Simulation summary

We ran HSE06 ΔSCF on r²SCAN+rVV10 geometries on a surface Cu atom (bonded to 2 H and O, and to Si of the adsorbate; 0.3 Å below the adsorbate-free surface's top heavy atom) beside reacted SiH3(NiPr2) (split into C6H16NSi (on Cu and O) and H (on Cu)) on clean Cu<sub>2</sub>O(111) slab (at a coverage of 0.81/nm²) (remark: its lab check passed, but had no case like this; another termination may be more stable; the surface is metastable, as it has a lower form; includes a rearrangement of the slab; other products may be lower; less sure for a transition metal in a compound) and found that its copper 2p3/2 core-electron binding energy shift (ΔCEBE) from the same level in the substrate is 0.74 eV.